DFT results

compound & space group & system & functional & remark & calculated largest gap near E$_{F}$ [eV] & calculated highest occupied to lowest unoccupied eigenvalue gap [eV] \\
\hline
BeCdSeTe & P3m1, #156 & - & r²SCAN0 & - & 3.213 & 3.213 \\
V$_{3}$Al$_{3}$N$_{8}$ & R3, #146 & C dopant on a N site (C$_{\mathrm{N}}$) (next to 3 Al), with 6.25% carbon & HSEsol & doubtful: the step to a band edge, which was taken from another method's bands, may not hold here & 0.768 & 0.000 \\
ordered In$_{0.125}$Ga$_{0.875}$As & P1, #1 & neutral Ga vacancy defect (v$_{\mathrm{Ga}}$) (site 3 of 7), supercell of 32 atoms & r2SCAN & - & 0.570 & 0.000 \\
WMo3S6Se2 & P3m1 & - & PBE & - & 0.406 & 0.406 \\